SnPtS4 (tin platinum sulfide) (P-3m1) by r2SCAN+rVV10 (remark: without LO-TO splitting) → top zone-centre optical mode 363 cm⁻¹
Ga4PSb2As (Pm) by MACE-MPA-0 (machine-learned potential) (remark: without LO-TO splitting) → top zone-centre optical mode 328 cm⁻¹
Al4P3As (P-4m2) by SevenNet-l3i5 (machine-learned potential) (remark: without LO-TO splitting) → top zone-centre optical mode 425 cm⁻¹
Sc2InGa3N6 (Cm) by DFT (PBE) (remark: without LO-TO splitting) → top zone-centre optical mode 642 cm⁻¹